| Crystal | Symmetry | System | Theory | Result |
|---|---|---|---|---|
| Sc6FeAs2 | P-62m | - | r2SCAN with spin–orbit coupling | magnetic anisotropy constant -0.19 MJ/m³; magnetic anisotropy energy -0.21 meV per magnetic atom |
| NbMnPt₂ | P4/mmm | - | r²SCAN | field gradient Vzz (Pt) -2.06 ×10²¹ V/m²; field gradient's asymmetry (Pt) 0.05 |
| NbMnNiIr | Pmmm | - | r²SCAN | field gradient's asymmetry (Ni) 0.15 |
| Mg₃IrAl₃Si₂ | P6̄2m | - | r²SCAN | field gradient Vzz (Si) -0.01 ×10²¹ V/m² |
| C₂₀H₂₀MnN₆O₁₀ | P1̄ | - | r2SCAN with spin–orbit coupling | magnetic anisotropy constant 0.0077 MJ/m³; magnetic anisotropy energy 0.026 meV per magnetic atom |
| Fe3Ir2Pd | P4/mmm | - | r²SCAN | field gradient Vzz (Ir) 8.94 ×10²¹ V/m²; field gradient's asymmetry (Ir) 0.00; quadrupole coupling size (Ir) 176 MHz; highest NQR line (Ir) 88.2 MHz |
| Ni(CO₃)(O₂) | P1 | - | r2SCAN+U+rVV10 | hole density of states mass 8.3 m_e; effective density of valence states at 300 K 5.9e+20 per cm³; distance to the next valence band of its spin 0.14 eV |
| MgZn4Te5 | P3m1 | holes | HSE06 with spin–orbit coupling | Seebeck coefficient at 600 K (doping 1e+18 per cm³) 512 μV/K; Seebeck coefficient at 600 K (doping 1e+19 per cm³) 322 μV/K; Seebeck coefficient at 600 K (doping 1e+20 per cm³) 168 μV/K; Seebeck coefficient at 600 K (doping 1e+21 per cm³) 56 μV/K |
| BiFe(BO₃)₂ | R3̄ | - | r2SCAN with spin–orbit coupling | orbital moments (spins along [0.10 1 0.26], Fe) 0.015 μB; orbital moments (spins along [−0.05 1 −0.36], Fe) 0.016 μB |
| marcasite-type ruthenium ditelluride | - | substitutional fluorine on the tellurium site (FTe) | HSE | transition level above valence band (0/-1) 0.33 eV; transition level below conduction band (0/-1) 0.75 eV |
| ordered Ga₀.₅Al₀.₅F₃ | R3̄ | substitutional vanadium on the gallium site, in the growth limit that most favours this defect | r2SCAN with HSE06 band edges | formation energy with Fermi level at valence band top (charge +2) -6.08 eV; formation energy with Fermi level at valence band top (charge +1) -3.97 eV; formation energy with Fermi level at valence band top (charge 0) 0.07 eV; formation energy with Fermi level at valence band top (charge -1) 7.42 eV |
| Sr₂Pt₃AuGa₄ | P4̄m2 | 197Au nuclear gamma resonance (NGR) spectrum | r²SCAN | quadrupole splitting (Au) 2.11 mm/s; field gradient Vzz (Au) 19.9 ×10²¹ V/m²; field gradient's asymmetry (Au) 0.00 |